Simulation summary

Compound & Space group & Theory & Result \\
\hline
NaLa$_5$S$_8$ & #82 & hybrid DFT (HSE06) & theoretical electronic band gap 2.84 eV \\
La3Pd8Ga3 & C2/m & DFT (r2SCAN) & Im ε$_{inter}$ at ħω = 0.5 eV 79; Im ε$_{inter}$ at ħω = 0.75 eV 55; Im ε$_{inter}$ at ħω = 1 eV 44; Im ε$_{inter}$ at ħω = 1.25 eV 31; Im ε$_{inter}$ at ħω = 1.5 eV 22; Im ε$_{inter}$ at ħω = 2 eV 16 \\
Ag$_5$PdF$_8$ & #82 & DFT (r2SCAN) & on-site magnetic moment m_Pd 0.07 Bohr magnetons \\
TlCdBr$_2$Cl & #123 & r²SCAN+rVV10 shifted to the HSE06 gap & theoretical E$_{onset}$ − E$_g$ 0.90 eV; E$_{onset}$ (direct absorption, α = 10/μm) 4.95 eV; direct-transition absorption coefficient α(589 nm) 0.00 per μm; ideal solar cell efficiency for a 0.5 μm thick absorber with direct absorption only 1.7 % \\
CrPd$_6$Ga & #123 & DFT (r2SCAN) & stiffness coefficient c$_{11}$ 209 GPa; stiffness coefficient c$_{12}$ 152 GPa; stiffness coefficient c$_{13}$ 154 GPa; stiffness coefficient c$_{33}$ 208 GPa; stiffness coefficient c$_{44}$ 81.4 GPa; stiffness coefficient c$_{66}$ 79.4 GPa \\
Sc$_8$Co$_2$Al & #12 & DFT (r2SCAN) & formation energy from the elements -0.12 eV atom⁻¹ \\
Sc$_5$MgIn$_6$ & #71 & DFT (r2SCAN) & NN Sc–In separation 3.10 angstrom; NN Mg–In separation 3.13 angstrom \\
SrV$_6$O$_{11}$ & #9 & r²SCAN+U & avg. Bader charge (Sr) 1.66 e; avg. Bader charge (V) 2.03 e; avg. Bader charge (O) -1.26 e \\
ZrRuSn & #189 & DFT (r2SCAN) & Pugh's ratio B/G 2.80; longitudinal sound velocity 5.12 km/s; shear-wave speed c$_s$ 2.52 km/s; average sound velocity 2.83 km/s; Debye temp. 317 K; lower limit of lattice thermal conductivity 0.80 W/mK \\
MnPdGa$_2$ & #123 & DFT (r2SCAN) & magnetic moment per atom 0.00 Bohr magnetons per atom \\
Na2Pb2MgO6 & C2/m & DFT (r2SCAN) & electric field gradient (EFG) V$_{zz}$ at magnesium nuclei -1.63 ×10²¹ V/m²; EFG asymmetry parameter η at the Mg site 0.55; modulus of the magnesium nuclear quadrupole coupling e²Qq/h 7.85 MHz; highest zero-field quadrupole resonance frequency of the Mg nuclei 2.24 MHz \\
Ta$_4$Rh$_3$Pd$_9$ & #187 & DFT (r2SCAN) & avg. Bader charge (Ta) 1.60 e; avg. Bader charge (Rh) -0.61 e; avg. Bader charge (Pd) -0.51 e \\